Computed values

Calculations on HCl adsorbed on hydroxylated MgO(111), with 13.1 bridging OH per nm² (molecular adsorbate, areal density 1.09 nm⁻²) with rev-vdW-DF2//r²SCAN+rVV10 (remark: not checked against measurements; at best metastable, as a reacted form is lower in r2SCAN+rVV10) yield an adsorption energy (negative if bound) of -0.13 eV.
Calculations on F on O's site in amorphous In-Ga-Zn oxide (In:Ga:Zn = 3:2:1) (at an O site originally bonded to Ga at 1.84 Å, In at 2.08 Å, In at 2.11 Å) with HISS (remark: a learned potential made the glass; not checked against measurements; one site in one model) yield a reaction energy of filling the O vacancy (negative if favourable) (from ½F2, charge 0 when empty and +1 when filled, Fermi level at the conduction band minimum) of -4.69 eV and a reaction energy of filling the O vacancy (negative if favourable) (from ½F2, charge +2 when empty and +1 when filled, Fermi level at the conduction band minimum) of -4.61 eV.
With r²SCAN + Landauer transport, we obtain for N_i at the (131) twin boundary in TiSi2 (C54) (2.74 solutes/nm², a < b < c setting) (remark: this method missed its lab check on pure metals' clean boundaries; may not be converged) a specific resistance added to the clean boundary's of 0.13 fΩ m², a specific resistance of 2.07 fΩ m², a mean electron reflection probability of 56.4 % and a Landauer conductance per area of 0.2721 ×10¹⁵ S/m².
Calculations on tetragonal CaRh2P2 [I4/mmm, tetragonal] (relaxed using the r2SCAN functional) with r²SCAN + spin-orbit coupling yield a ballistic conductance per area (across the (001) plane) of 0.495 ×10¹⁵ S/m², a ballistic conductance per area (across the (100) plane) of 0.286 ×10¹⁵ S/m², a ballistic conductance per area (across the (110) plane) of 0.287 ×10¹⁵ S/m², a ballistic conductance per area (across the (101) plane) of 0.319 ×10¹⁵ S/m² and a ballistic conductance per area (across the (111) plane) of 0.306 ×10¹⁵ S/m².
Calculations on heavily P-doped Si3Ge (P-4m2, doping level 1.5×10²¹ cm⁻³, 12.5% of Ge replaced) (chemically ordered alloy, periodic neutral impurities, r2SCAN lattice of the undoped host, spin-orbit coupling neglected) with LAK on r²SCAN geometries (remark: the same calculation in HSE06 missed its lab check) yield a calculated change in the band gap (undoped host with as many electrons in jellium) of 0.001 eV.
Calculations on Sr on Ga's site in beta-Ga2O3 [C2/m] (in its lowest form at each charge) with HSE06 (remark: not checked against measurements) yield a change in formation energy at a hydrostatic volume change of -1.5% (charge -1, Fermi level at the valence band top) of 308 meV, a change in formation energy at a hydrostatic volume change of +1.5% (charge -1, Fermi level at the valence band top) of -305 meV, a change in formation energy at -2% biaxial strain in the (001) plane (charge -1, Fermi level at the valence band top) of 637 meV, a change in formation energy at +2% biaxial strain in the (001) plane (charge -1, Fermi level at the valence band top) of -773 meV, a change in formation energy at -1% strain under uniaxial stress along [100] (charge -1, Fermi level at the valence band top) of 68 meV and a change in formation energy at +1% strain under uniaxial stress along [100] (charge -1, Fermi level at the valence band top) of -71 meV.
With r²SCAN+rVV10, we obtain for the etch step Cl2(g) → 2 Cl (each on 3 Rh) (Cl2 breaking its Cl-Cl bond) on adsorbate-free Rh(111) (surface unit cell of 0.99 nm²) (remark: r2SCAN+rVV10's magnetism here may be an artefact) a zero-point correction to the reaction energy (from the separated reactants to the product) of 0.03 eV.
Calculations on the reaction TiCpCl3* → Ti(cyclo[CCHCHCHCH])Cl3* + H* on Al-terminated γ-TiAl(110) with harmonic transition-state theory on optB88-vdW//rev-vdW-DF2 (remark: the same calculation in rev-vdW-DF2 missed its lab check on barriers) yield a log10 of the forward rate constant in s⁻¹ (200 °C) of 1.7, a log10 of the forward rate constant in s⁻¹ (300 °C) of 3.5, a log10 of the forward rate constant in s⁻¹ (400 °C) of 4.9, a log10 of the backward rate constant in s⁻¹ (300 °C, per site at unit coverages) of -2.7 and a log10 of the reaction probability per collision from the gas (300 °C) of -4.2.
With r²SCAN, we obtain for the metal with the most spin at an O vacancy holding two H (charge +1; with a neutral H atom or a hole on O) in InGaZnO4 in the amorphous phase (remark: not checked against measurements; a learned potential made the glass; the isotropic part lacks core polarization; such forms are almost never the stable ones; some sites aren't minima in HSE06; most sites ionize in HSE06) an isotropic ⁶⁷Zn hyperfine coupling (mean over 5 sites where that is Zn) of -61.0 MHz, an isotropic ⁶⁷Zn hyperfine coupling (lowest of 5 sites where that is Zn) of -83.0 MHz, an isotropic ⁶⁷Zn hyperfine coupling (highest of 5 sites where that is Zn) of -51.0 MHz and a scatter (1σ) of the isotropic ⁶⁷Zn hyperfine coupling (over 5 sites where that is Zn) of 14 MHz.
Calculations on I_Al in RuAl(100) (Al-terminated, top-plane site) with RPBE on rescaled rev-vdW-DF2 geometries (remark: the same calculation in rev-vdW-DF2 missed its lab check on pure metals; metastable, as the impurity lies lower away from the site) yield a substitution energy (I taken from gaseous HI minus ½ H2, Al returned to solid Al) of 1.57 eV and a segregation energy (from the like site 5.8 Å deep, negative if this site is favored) of -2.15 eV.
With rev-vdW-DF2//r²SCAN+rVV10, we obtain for tetrakis(tert-butoxo)hafnium adsorbed on a full inhibitor layer of (dimethylamino)trimethylsilane (bound by SiMe3(NMe2) + H* → SiC3H9* + C2H7N; 2.8 per nm²) on amorphous SiO2 with 4.1 OH/nm² (1.45 nm² surface unit cell) (remark: not checked against measurements; one patch of a glass that a learned potential made; the slab has a lower form) a molecular adsorption energy (negative if bound) of -0.74 eV.
Calculations on HfI4 adsorbed on a full inhibitor layer of pyridine (bound by pyridine → C5H4N* + ½ H2; 4.7 per nm²) on bare tungsten(110) (1.48 nm² periodic slab, gas held at 10 Pa) with transition-state theory on optB88-vdW//r²SCAN+rVV10 (remark: not checked against measurements; with estimated vibrations) yield a log10 of the equilibrium fractional coverage by the intact molecule, ignoring reactions (250 °C) of -9.0.